When a neutral B atom interacting with a neutral Mo atom in vacuum (lowest-energy electronic state found) is calculated with scalar-relativistic r2SCAN, the energy separation of the two lowest-lying electronic configurations found at an internuclear distance of 1.3 Å is 0.09 eV, the energy separation of the two lowest-lying electronic configurations found at an internuclear distance of 1.4 Å is 0.11 eV, the energy separation of the two lowest-lying electronic configurations found at an internuclear distance of 1.5 Å is 0.01 eV and the energy separation of the two lowest-lying electronic configurations found at an internuclear distance of 1.6 Å is 0.09 eV.

We ran r2SCAN ΔSCF on a metal with a share of the trapped electrons at an O vacancy holding one H (charge -1; with two electrons trapped on metals) in In-Ga-Zn oxide (amorphous, 1:1:4 metal atomic ratio) (remark: not checked against measurements; a learned potential made the glass; without the cell's charged background, about 0.2 eV higher per unit of positive charge; most sites may ionize in a larger cell; some sites include a lasting rearrangement of the glass; most sites are probably less stable than at charge +1) and found that its average Zn 2p chemical shift for zinc bonded to 2 O (3 sites, relative to the mean zinc binding energy in the defect-free film) is 0.15 eV and its average Zn 2p chemical shift for zinc bonded to 3 O (6 sites, relative to the mean zinc binding energy in the defect-free film) is -0.03 eV.

When the reaction O-H* + Hf(NMe2)4 → O-Hf(NMe2)3* + HNMe2 (Hf(NMe2)4 = tetrakis(dimethylamido)hafnium) at a full inhibitor layer of CF3COOH (bound by CF3COOH + OH* → C2O2F3* + H2O; 3.4 per nm²), less one molecule per cell, on amorphous SiO2 with 4.1 OH per nm² (1.45 nm² cell) is calculated with optB88-vdW//r2SCAN+rVV10 (remark: not checked against measurements; one patch of a glass that a learned potential made; the slab has a lower form), the reaction energy from the separated reactants to the adsorbed products is -1.95 eV and the reaction energy to the fully separated products, referenced to the separated reactants is -1.45 eV.

When the reaction [CH3O3S]* + Ru(EtCp)2 → EtCp* + [CH3O3S]Ru(EtCp) (Ru(EtCp)2 = bis(ethylcyclopentadienyl)ruthenium) at a full inhibitor layer of methanesulfonic acid (bound by MeSO3H → CH3SO3* + ½ H2; 5.4 per nm²) on bare Cu(111) slab (1.48 nm² supercell, gas pressure 10 Pa) is calculated with transition-state theory on rev-vdW-DF2//r2SCAN+rVV10 (remark: not checked against measurements; a higher saddle may lie on the way; a surface atom is drawn up, over an unknown barrier; an inhibitor lifts off the surface, over an unknown barrier; from a constrained structure, not a true saddle; the reference layer relaxed to a lower form; the true top may be higher; with estimated vibrations), the E_a(from adsorbed state, 250 °C) in the Arrhenius rate law is 3.63 eV, the log10 of the forward rate constant from the adsorbed state (s⁻¹) at 250 °C is -21.1 and the log10 of the reaction probability at 250 °C is -34.8.

We ran HSE06 on O vacancy in a-InGaZnO4 (quench rate 3 K/ps) (E_F − E_CBM = 0, Δμ = 0 with respect to ½O2) (remark: a learned potential made the glass; not checked against measurements) and found that its root-mean-square deviation of the formation energy from its site average, charge +2 is 0.80 eV.

When AlH(EtCp) adsorbed on Al/Co-terminated CoAl(110) is calculated with r2SCAN+rVV10//rev-vdW-DF2 (remark: the same calculation in rev-vdW-DF2 missed its lab check; some starts fell apart, so it may be short-lived; the slab's lower magnetic state isn't used), the E_form (ref. Al(s), CH4(g), H2(g)) is 4.96 eV.

When the homogeneous gas reaction in which RhCl(CO) oxidatively adds NH3 to afford RhH(NH2)Cl(CO) is calculated with PW6B95-D3(BJ)//ωB97X-D3(BJ) (remark: the same calculation in ωB97M-V missed its lab check on transition metals' reaction enthalpies), the enthalpy of reaction at 298 K is -15.5 kJ mol⁻¹.

When methoxo(methyl)bis(methylcyclopentadienyl)hafnium adsorbed on a full inhibitor layer of acetylacetone (enol) (bound by Hacac + NH2* → C5H7O2* + NH3; 3.4 per nm²) on non-crystalline Si3N4 with 4.3 surface NH2 and 4.3 surface NH per square nanometer (1.16 nm² periodic slab model) is calculated with rev-vdW-DF2//r2SCAN+rVV10 (remark: not checked against measurements; one patch of a glass that a learned potential made; the slab has a lower form), the molecular E_ads, negative for exothermic adsorption is -0.72 eV.